Computed values

Compound  Symmetry  Case  Theory  Remark  Result
TaRh  P4/mmm  -  HSE06  doubtful: it includes the strain energy of another functional's geometry  formation energy per atom -0.6 eV per atom
Mg2Cd2HgTe5  Imm2  ε_biax = +1.6% in the (100) plane, all other strains zero  r2SCAN+SOC  -  calculated minimum direct band gap 1.087 eV
RbK2LuBr6  R3  -  GGA-PBEsol  doubtful: two programs disagree under PBEsol  calculated Eg 4.5 eV
Rb2K2BeAs2  R-3m  -  GGA-PBEsol  -  formation energy per atom -0.4 eV per atom
Cd2HgZnSe2S2  Pmm2  -  MACE-MPA-0 (machine-learned potential)  -  K0 47 GPa
MgCdNb2S7  C2  -  HSE06  -  formation energy per atom -0.9 eV per atom
Y2ScInN4  Cmmm  under an applied pressure of 7.5 GPa  DD-RSH-CAM  -  calculated minimum direct band gap 1.894 eV
TiWCoCu  Pmmm  uniaxial [001] strain of +1%  r²SCAN  -  volume per atom 13 A^3/atom
aluminum vanadate (AlVO4)  Cmcm  -  GGA-PBEsol  -  volume per atom 11 A^3/atom
Zr4Sn2CN  P-3m1  -  GGA-PBEsol  -  lowest optical phonon frequency at Γ (imaginary shown as negative) 67.98 cm-1; basal-plane resistivity due to electron-phonon scattering at 300 K 14.71 μΩ·cm; phonon resistivity ρph parallel to c at T = 300 K 46.75 μΩ·cm; electron-phonon coupling constant λ 0.380; mean free path le of conduction electrons at 300 K 7.987 nm
Zn6ZrO8  Fm-3m  -  PBEsol+U  -  lowest optical phonon frequency at Γ (imaginary shown as negative) 50.11 cm-1; mean electronic dielectric constant ε∞ 5.029; long-wavelength refractive index n∞ averaged over polarisation directions 2.243; linear birefringence (e-ray index minus o-ray index) 0.000
La2NiZn  Amm2  (001)-plane biaxial strain: +1.5%  HSE06  -  calculated Eg 0.0 eV
CsTlIn2I4  P2/m  uniaxial [010] strain of -1%  r²SCAN  -  volume per atom 47 A^3/atom
Rh3Pt6ZnCd2  C2/m  -  MACE-MPA-0 (machine-learned potential)  -  polycrystalline shear wave velocity 2.142 km s⁻¹; Debye temperature ΘD from the average sound velocity 287.1 K
TiAu2  I4/mmm  -  PBEsol+SOC  -  calculated Eg 0.0 eV
TaCuGaAl  Pmmm  -  GGA-PBEsol  -  bulk resistivity at room temperature 8 μΩ·cm